Simulation summary

compound  space group  functional  theoretical direct gap Eg,dir [eV]  median of the energy distribution of optical transitions [eV]
Al5InSbAs5  P3m1  PBE0  1.897  5.455